When orthorhombic RhAsO$_{4}$ (Cmmm) is calculated with PBEsol+DMFT, the theoretical electronic band gap is 0.53 eV. We ran HISS on tetragonal TaPt$_{2}$Cu intermetallic (I4/mmm) and found that its theoretical electronic band gap is 0.00 eV. We ran hybrid DFT (HSE06) on tetragonal lithium indium gallium telluride Li$_{2}$InGaTe$_{4}$ (I-42m) and found that its theoretical electronic band gap is 1.60 eV. We ran hybrid DFT (HSE06) on tetragonal cesium potassium telluride CsKTe (P4$_{2}$/mmc) and found that its theoretical electronic band gap is 2.37 eV.